Simulation summary

TlI2 (P2_1/c), (012) surface
functional: r2SCAN+rVV10
remark: perhaps lowered by a distortion
E_surf: 0.22 J/m2

K2TaWO6 (Fm-3m)
functional: r2SCAN, for the best-conducting or the mean polarisation
lowest plasmon resonance energy (max-conductivity or avg. polarization): 1.91 eV